Computed values

| compound | functional | remark | result |
|---|---|---|---|
| Fm-3m Ir(110) on P43212 Cu2S(102) | r²SCAN+rVV10 | this method failed a lab check: work of separation | work of separation W_sep 3.08 J/m² |
| Sc3Si5 on CdTe(001) | r²SCAN with HSE06 band edges | this method failed a lab check: a barrier's change between two contacts on one III–V crystal; this method failed a lab check: a barrier's change between two nitrides or other such compounds on Si or Ge | n-type barrier height 0.24 eV; p-type barrier height 1.01 eV |
| TaRu(101) [P4/mmm] on top of Pt5Se4(10-2) [P2_1/c] | r²SCAN+rVV10 | - | work of separation W_sep 2.77 J/m²; shortest film–substrate distance 2.48 angstrom; ΔΦ (TaRu relative to Pt5Se4) -0.65 eV |
| Cu2HgSiTe4(001) [I-42m] on top of Ba2PbO4(001) [I4/mmm] | r²SCAN+rVV10 | - | work of separation W_sep 0.75 J/m²; shortest film–substrate distance 1.89 angstrom; interface dipole barrier 1.76 eV |
| film of Mg(0001) on Si3N4(10−10) (β-silicon nitride structure) | r²SCAN+rVV10 | - | equilibrium interface separation deq 1.71 angstrom |
| Au2Pb on 4H-SiC(000-1) | r²SCAN with HSE06 band edges | this method failed its lab check | n-type barrier height 1.66 eV; p-type barrier height 1.48 eV |
| InGaSb2(100) [P-4m2] [zincblende (110)] on top of AgAlTe2(110) [I-42d], fit 4 | r²SCAN+rVV10 | - | ideal work of separation 0.46 J/m²; shortest cross-interface distance d_min 2.62 angstrom; interface dipole potential step -0.19 eV |
| Zr5Al3C(10-10) [P6_3/mcm] on top of AlAs(110) [F-43m] | r²SCAN+rVV10 | - | shortest film–substrate distance 2.52 angstrom; interface dipole barrier 0.27 eV |